monoclinic Al3B5N5P3 [Cm], neutral Al vacancy (site 3 of 3), supercell size: 32 atoms, reference: pure elements
functional: r2SCAN+D3(BJ)
defect formation enthalpy ΔH_f: 5.73 eV

orthorhombic Al2CuMo [Cmmm], neutral Al vacancy, supercell size: 32 atoms, reference: pure elements
functional: r2SCAN+rVV10
defect formation enthalpy ΔH_f: 2.80 eV

InAl7N8 [Cm], neutral Al vacancy (site 4 of 5), 32-atom cell, from the pure elements
functional: DFT (r2SCAN)
defect formation enthalpy ΔH_f: 9.28 eV

SrCaAg [I4mm], neutral Ca vacancy, 27-atom cell, from the pure elements
functional: rMS-RPBEl
remark: doubtful: it includes the strain energy of another functional's geometry
defect formation enthalpy ΔH_f: 0.95 eV

rhombohedral Pt2TiZrSi2 [R3m], neutral Pt vacancy (next to 4 Si, 3 Ti and 1 Zr), supercell size: 24 atoms, reference: pure elements
functional: DFT (PBEsol)
defect formation enthalpy ΔH_f: 3.54 eV

monoclinic Ga4P2AsSb [Pm], neutral Ga vacancy (next to 2 As, 1 P and 1 Sb), supercell size: 32 atoms, reference: pure elements
functional: DFT (PBEsol)
remark: doubtful
defect formation enthalpy ΔH_f: 1.97 eV

cubic perovskite strontium ferrate(IV) [Pm-3m], neutral Fe vacancy, supercell size: 35 atoms, reference: pure elements
functional: DFT (r2SCAN)
defect formation enthalpy ΔH_f: 5.80 eV

Pb5SSe3Te [Cm], neutral Pb-on-Se antisite (site 1 of 3), 30-atom cell, from the pure elements
functional: PET-OMat-S (machine-learned potential)
defect formation enthalpy ΔH_f: 2.66 eV

orthorhombic Rh5W3 [Amm2], neutral W vacancy (site 3 of 3), Rh-rich limit, 32-atom supercell
functional: r2SCAN+SOC
remark: doubtful: it includes the strain energy of another functional's geometry
defect formation enthalpy ΔH_f: 1.74 eV

orthorhombic ZnCdO2 [Cmmm], neutral O vacancy (next to 2 Cd and 2 Zn), supercell size: 32 atoms, reference: pure elements
functional: DFT (PBEsol)
defect formation enthalpy ΔH_f: 2.63 eV

orthorhombic Ni3CoGe2Si2 [Amm2], neutral H at an interstitial site, supercell size: 32 atoms, reference: pure elements
functional: hybrid DFT (HSE06)
remark: doubtful: it includes the strain energy of another functional's geometry
defect formation enthalpy ΔH_f: 0.70 eV

Sc3ZrSn2 [P-4m2], neutral Sc-on-Zr antisite, 24-atom cell, from the pure elements
functional: r2SCAN+SOC
defect formation enthalpy ΔH_f: -0.25 eV